First-principles data

When the (010) surface of fergusonite YNbO4 in C2/c (10.9 Å film) is calculated with HSE06@PBE, the ionization energy is 8.32 eV.

When ordered In0.5Ga0.5N(11-20) in R-3m (d_slab = 6.3 Å) is calculated with PBE (remark: doubtful: it includes the strain energy of another functional's geometry), the surface energy is 1.10 J/m2.

We ran PET-OMat-S (machine-learned potential) on niningerite (magnesium sulphide) and found that its highest zone-centre vibration of the computed cell is 294.9 cm⁻¹.

When a two-dimensional structure of PtSnS2Se2 in Pm (N = 2 layers) is calculated with PBE+D3(BJ) (remark: doubtful), the ionization energy is 5.95 eV.